DFT results

crystal & space group & system & method & remark & result \\
\hline
interstitial O near the monoclinic HfO$_{2}$(001)/amorphous SiO$_{2}$ interface & - & 0.3 Å into the monoclinic HfO2 from interface 2, bonded to 2 O at charge +2, bonded to 2 Hf + 1 Si at charge -2, Fermi level at the VBM of monoclinic HfO2, against O2 molecules & r²SCAN & one site in one model; not checked against measurements & formation energy (charge +2) -0.09 eV; formation energy (charge 0) 0.79 eV; formation energy (charge -1) 2.61 eV; formation energy (charge -2) 4.16 eV \\
Hf(N(CH3)2)3(NH3)Cp adsorbed on Hf/N-terminated HfN(100) & - & - & r2SCAN+rVV10//rev-vdW-DF2 & the same calculation in rev-vdW-DF2 missed its lab check; some starts fell apart, so it may be short-lived & formation energy (against Hf(s), CH4(g), NH3(g) and H2(g)) 6.76 eV \\
interstitial C atom close to the interface between Al$_{2}$O$_{3}$ and 4H-SiC(0001) & - & 3.6 Å into the 4H-SiC from interface 2, the C face, (000-1), of 4H-SiC against Al2O3, bonded to 1 C + 3 Si at charge +2, bonded to 1 C + 3 Si at charge -2, Fermi level at the VBM of 4H-SiC, against graphite & HSE06 & one site in one model; not checked against measurements & formation energy (charge +2) 1.53 eV; formation energy (charge -1) 5.60 eV \\
O interstitial near the amorphous HfO$_{2}$/amorphous InGaZn$_{4}$O$_{7}$ interface & - & 0.5 Å into the amorphous InGaZn4O7 from interface 1, bonded to 1 Ga + 1 In + 2 Zn at charge 0, bonded to 1 Ga + 1 In + 2 Zn at charge -2, Fermi level at the VBM of amorphous InGaZn4O7, against O2 molecules & HISS & one site in one model; includes a wider rearrangement of the stack; the defect moves or rebonds away from this site; not checked against measurements & formation energy (charge 0) 0.36 eV; formation energy (charge -1) 3.25 eV; formation energy (charge -2) 5.36 eV \\
CH2OH adsorbed on Ru(0001) precovered with 1.3 dmbd per nm² & - & 1.59 nm² cell, dmbd: 2,3-dimethylbutadiene & r2SCAN+rVV10//rev-vdW-DF2 & the same calculation in rev-vdW-DF2 missed its lab check on clean surfaces & formation energy (against CH4(g), H2O(g) and H2(g)) 0.92 eV \\
interstitial Cl in amorphous In-Ga-Zn oxide (In:Ga:Zn = 2:1:1) & - & at a site where it rests at charge -1 as a chloride ion, with Cl bonded to Ga at 2.49 Å, In at 2.68 Å, In at 2.74 Å, In at 2.93 Å, Fermi level at the conduction band minimum, against ½Cl2 & r²SCAN & a learned potential made the glass; not checked against measurements; one site in one model; includes a lasting rearrangement of the glass & formation energy (charge -1) -0.41 eV \\
HCO adsorbed on Mo(110) precovered with 6.2 I per nm² & - & 1.12 nm² cell & RPBE//rev-vdW-DF2 & the same calculation in rev-vdW-DF2 missed its lab check on clean surfaces & formation energy (against CH4(g), H2O(g) and H2(g)) 1.98 eV; change in adsorption energy from the clean surface (positive if weaker) 1.02 eV \\
AlClI adsorbed on Al-terminated D023-ZrAl$_{3}$(110) & - & - & r2SCAN+rVV10//rev-vdW-DF2 & the same calculation in rev-vdW-DF2 missed its lab check & formation energy (against Al(s), HCl(g), HI(g) and H2(g)) -3.60 eV \\
Ti(N(CH3)2)3Cp adsorbed on Si-terminated C54-TiSi2(111) precovered with 8.8 Si per nm² & - & supercell area of 1.82 nm² & RPBE//rev-vdW-DF2 & the same calculation in rev-vdW-DF2 missed its lab check on clean surfaces; the search may have missed a lower arrangement of the layer & formation energy (against Ti(N(CH3)2)3Cp(g)) 0.35 eV; change in adsorption energy from the clean surface (positive if weaker) -0.13 eV \\
Ru2Al3 & I4/mmm & neutral Ru vacancy & PBEsol on r2SCAN geometries & not checked against measurements & formation energy (against bulk Ru) 2.42 eV \\
V_Si near the Si$_{2}$N$_{2}$O/Si(001) interface & - & 0.9 Å into the Si from interface 1, at a site bonded to 2 N + 2 Si, Fermi level at the VBM of Si, against Si & r²SCAN & one site in one model; a nearby site is lower; a lower state of another sort isn't counted; includes a wider rearrangement of the stack; the carrier is trapped on other atoms nearby; its rebonding leaves an atom further out short of a bond; not checked against measurements & formation energy (charge +1) 3.89 eV; formation energy (charge 0) 4.08 eV; formation energy (charge -1) 4.75 eV \\
N vacancy near the interface of SiO2 on Si3N4 (model 2) & - & depth 2.2 Å in a-Si$_{3}$N$_{4}$ from interface 2, site with 3 Si bonds, Fermi level at the a-Si$_{3}$N$_{4}$ valence-band maximum, referenced to N$_{2}$ molecules & r²SCAN & one site in one model; the defect moves or rebonds away from this site; not checked against measurements & formation energy (charge -3) 13.10 eV \\